{"formula": "wurtzite-derived Zn2PN3 (100) surface", "xc": "r²SCAN+rVV10", "ionization potential [eV]": 5.36}
{"formula": "K2C2 (102) surface", "sg": "I4_1/acd, No. 142", "xc": "r²SCAN+rVV10", "surface energy [J/m²]": 0.34}
{"formula": "W24Mo7Ge", "sg": "Fm-3m", "case": "(331) surface", "xc": "r²SCAN", "surface energy [J/m²]": 3.46}
{"formula": "PdBaTeO6", "sg": "P312, No. 149", "xc": "r²SCAN", "bulk modulus [GPa]": 100}